Computed values

| Compound | Symmetry | System | Theory | Remark | Result |
|---|---|---|---|---|---|
| monoclinic Cr5NiSe8 | P2/m | - | PET-OMat-S (machine-learned potential) | - | incompressibility 59 GPa |
| HfTe2 | P63mc | +1.6% biaxial strain in the (0001) plane | r2SCAN+D3(BJ) | - | lattice parameter a 4.033 Å; unit-cell parameter c 13.62 Å; crystal density 7.509 g cm⁻³; mean nearest-neighbour (NN) spacing 2.890 Å; shortest bond length from Hf to its first coordination sphere 2.888 Å; distance from hafnium to the furthest atom in its first coordination sphere 2.894 Å |
| monoclinic C5Cr6 | C2/m | - | SevenNet-l3i5 (machine-learned potential) | without LO-TO splitting | ω_max(Γ) 746 cm-1 |
| cubic Ta | Im-3m | - | HSE06 | doubtful: it includes the strain energy of another functional's geometry | relative energy vs. the Cccm polymorph -51.30 meV atom⁻¹ |
| orthorhombic CoNiSi4 | Pmmn | (100) biaxial strain, ε = -3% | GFN1-xTB (tight binding) | doubtful: it relaxed to a cell whose proportions differ from the given one's by over 8% | atomic volume 14.0 A^3/atom |
| Sr6AsP2At3 | C2/m | C2/m order with 67% unlike pairs | optPBE-vdW | - | theoretical bandgap energy 1.70 eV |
| cubic CoCu4Nb | F-43m | (001) biaxial strain, ε = -1.5% | r2SCAN | doubtful: the average over energy may be far from the value at the Fermi level itself, and can even change the other way | electronic density of states near the Fermi level (within about 0.2 eV) 0.371 states/eV per atom |
| tetragonal Ag7Ni | I4/mmm | - | PBEsol | - | electronic density of states near the Fermi level (within about 0.2 eV) 0.371 states/eV per atom; Voigt–Reuss–Hill shear modulus 38.59 GPa; Young's modulus (Voigt–Reuss–Hill average) 105.2 GPa; C11 156.2 GPa; C12 113.5 GPa; C13 114.2 GPa |
| rhombohedral As2STe2 | R-3m | with the lattice vectors of Sc2STe2 | HSE06 | - | theoretical direct gap Eg,dir 1.069 eV |
| MnPtCoAl | F-43m | - | LDA+SOC | - | electronic density of states near the Fermi level (within about 0.2 eV) 0.399 states/eV per atom; maximum atom-resolved spin moment 3.295 μB; maximum magnitude of the site-projected orbital moment 0.046 μB |
| hexagonal BeSe | P63/mmc | - | GLLB-SC | - | hole effective mass mh* harmonically averaged over directions 0.400 m0 |
| tetragonal CaMgSb | I4/mmm | -3% [001] uniaxial strain | BEEF-vdW | - | atomic volume 26.8 A^3/atom |
| hexagonal AuLuSi | P-6m2 | under uniaxial strain of +2.25% in the [0001] direction, other dimensions fixed | vdW-DF-cx | - | electronic density of states near the Fermi level (within about 0.2 eV) 0.319 states/eV per atom |
| tetragonal HgSSnTe | I-4m2 | - | PBEsol | - | atomic volume 25.4 A^3/atom |
| orthorhombic CuPo2Rb2 | Ibam | (001) biaxial strain, ε = +1.5% | PET-MAD-S 1.6 (machine-learned potential) | - | strain energy 1.638 meV atom⁻¹; mean biaxial stress (tension positive) 0.445 GPa |
| rhombohedral F6KU | R-3 | - | BLYP+U | - | maximum atom-resolved spin moment 1.095 μB |
| tetragonal Ag4Ge | P4/nbm | - | PBEsol+SOC | - | ΔHf 0.13 eV per atom |
| NaRhSe2 | R-3m | - | PBEsol | - | ΔHf -0.69 eV per atom |
| rhombohedral CdHgSTe | R3m | (0001) biaxial strain, ε = -1% | HSE06 | - | theoretical bandgap energy 0.00 eV |
| rock-salt TeZn | - | - | N12-SX | - | electronic density of states near the Fermi level (within about 0.2 eV) 0.374 states/eV per atom; Fermi velocity averaged over the Fermi surface 7.303 10⁵ m/s |
| tetragonal Pt4RhSc5 | P4/mmm | - | LDA | - | theoretical bandgap energy 0.00 eV |
| triclinic C18H12Br4 | P-1 | at p = 6 GPa | DSH | doubtful: the k-mesh, or the interpolation on it, may be too coarse | theoretical bandgap energy 2.04 eV |
| trigonal As3Ga2NSb2 | P3m1 | - | r2SCAN | - | ΔHf 0.18 eV per atom |
| hexagonal IrPbZr | P-62m | - | optB86b-vdW | - | electronic density of states near the Fermi level (within about 0.2 eV) 0.216 states/eV per atom |